Calculated properties

AlAs (space group F-43m) doped with 3.4×10²⁰ cm⁻³ O occupying 1.56% of the As sublattice (periodic array of neutral dopants, at the undoped r2SCAN lattice, site symmetry 3m, no spin-orbit coupling) was studied in TASK on r²SCAN geometries (remark: not checked against measurements), where its magnetic moment per dopant equals 1 μB, its magnetic moment on O equals 0.04 μB and its magnetic moment on O's neighbors equals 0.22 μB. Within LAK on r²SCAN+rVV10 geometries, hexagonal 2H-WS2 (P63/mmc) with S sites 1% occupied by Cl (3.7×10²⁰ dopants/cm³) (bulk layered crystal, periodic array of neutral dopants, at the undoped r2SCAN+rVV10 lattice, site symmetry m, no spin-orbit coupling) (remark: not checked against measurements; another form is close in energy, and other methods may prefer it) is found to have a magnetic moment per dopant of 1 μB, a magnetic moment on Cl of 0.08 μB and a magnetic moment on Cl's neighbors of 0.79 μB. Within LAK on r²SCAN geometries, InGaZnO4 (R3m) with Ce on 11.1% of the Zn sites (1.4×10²¹ cm⁻³) (crystal with Ga and Zn in separate layers, periodic array of neutral dopants, at the undoped r2SCAN lattice, no spin-orbit coupling) (remark: not checked against measurements) is found to have a magnetic moment per dopant of 0.96 μB, a magnetic moment on Ce of 0.95 μB and a magnetic moment on Ce's neighbors of -0.03 μB. Within LAK on r²SCAN geometries, β-phase Ga2O3 (C2/m) at a doping level of 1.6×10²¹ cm⁻³ (Se substituting for 4.17% of the Ga atoms) (periodic array of neutral dopants, site beside 4 O, at the undoped r2SCAN lattice, site symmetry m, no spin-orbit coupling) (remark: not checked against measurements; another form is close in energy, and other methods may prefer it) is found to have a magnetic moment per dopant of 1 μB, a magnetic moment on Se of 0.46 μB and a magnetic moment on Se's neighbors of 0.30 μB.